crystal  space group  theory  result
YbZr2F11  Ibam  DFT-r2SCAN  average partial charge on ytterbium by Bader partitioning 2.42 e; average partial charge on zirconium by Bader partitioning 2.93 e; average partial charge on fluorine by Bader partitioning -0.75 e
YbPrSe₃  Cmcm  r2SCAN+rVV10  average partial charge on praseodymium by Bader partitioning 1.88 e; average partial charge on ytterbium by Bader partitioning 1.74 e; average partial charge on selenium by Bader partitioning -1.21 e